* CdMgP4Si2 (I-4, no. 82), at 600 K: r²SCAN frequency below which heat is carried (50%) 43 cm-1, frequency below which heat is carried (90%) 165 cm-1
* In2Mg2S4Se (P-3m1, no. 164), at 600 K: r2SCAN+rVV10 frequency below which heat is carried (50%) 60 cm-1, frequency below which heat is carried (90%) 105 cm-1
* AsNaO5Ti (P21/c, no. 14), at 300 K: r²SCAN frequency below which heat is carried (50%) 66 cm-1, frequency below which heat is carried (90%) 416 cm-1
* MgSiO3 post-perovskite (Cmcm), at 300 K: r²SCAN frequency below which heat is carried (50%) 194 cm-1, frequency below which heat is carried (90%) 500 cm-1
* β-FeP4 (C2/c), at 300 K: r²SCAN frequency below which heat is carried (50%) 128 cm-1, frequency below which heat is carried (90%) 241 cm-1
* Bi2SnTe4 (R-3m), at 300 K: r2SCAN+rVV10 frequency below which heat is carried (50%) 27 cm-1, frequency below which heat is carried (90%) 90 cm-1
* BiIrO8Sc2 (Cmmm, no. 65), at 300 K: r²SCAN frequency below which heat is carried (50%) 72 cm-1, frequency below which heat is carried (90%) 205 cm-1
* CuGaSeTe (Cc, no. 9), at 600 K: r2SCAN+rVV10 frequency below which heat is carried (50%) 34 cm-1, frequency below which heat is carried (90%) 77 cm-1
* In6Se7 (P21/m, no. 11), at 300 K: r2SCAN+rVV10 frequency below which heat is carried (50%) 31 cm-1, frequency below which heat is carried (90%) 107 cm-1
* Pb2O3 (P21/c), at 300 K: r²SCAN frequency below which heat is carried (50%) 34 cm-1, frequency below which heat is carried (90%) 181 cm-1
* Ag2GeO6Sc2 (C2/m, no. 12), at 600 K: r²SCAN frequency below which heat is carried (50%) 77 cm-1, frequency below which heat is carried (90%) 244 cm-1
* Dy2O2S (P-3m1), at 600 K: r²SCAN frequency below which heat is carried (50%) 70 cm-1, frequency below which heat is carried (90%) 152 cm-1